DFT-r2SCAN gives Ta2 V1 (No. 164) an electrical resistivity at 300 K of 30.2 μΩ-cm.